First-principles data

crystal	symmetry	system	experimental value	theory	result
tetragonal rutile vanadium dioxide	-	(1 0 1) face, film 11.9 angstroms in thickness	VO2 (P21/c): work function 4.81 eV	HSE03	workfunction 5.6 eV
ScNi2Pt2Au	Imm2	-	-	DFT (PBEsol)	density of electronic states g(E) within roughly 0.4 eV on either side of the Fermi level 0.853 states/eV per atom